| Crystal | Theory | Nearest surface Ru distance from adsorbate C [Å] | Nearest surface Ru distance from adsorbate O [Å] | Longest C–C bond in the adsorbed species [Å] | Internal C-O bond length of the adsorbate [Å] |
|---|---|---|---|---|---|
| CCHC(O)CHCCHC* on Ru(0001) | rev-vdW-DF2 | 2.00 | 2.17 | 1.48 | 1.32 |